Ti3Te [#223]
functional: r2SCAN
formation enthalpy: -0.39 eV/atom

Zn2Sn2As3Sb [#5], (001) biaxial strain, ε∥ = -2.4%, ε⊥ = 0
functional: SG4
E(ε) − E(0): 13.78 meV/atom
average of the two in-plane principal stresses (tension taken as positive): -3.582 GPa

Ca2LaTaO6 [#148]
functional: SevenNet-0 (machine-learned potential)
remark: without LO-TO splitting
highest optical phonon frequency at Γ: 719 1/cm

Pb2Si3C3 [#6]
functional: MS-B86bl
formation enthalpy: 0.37 eV/atom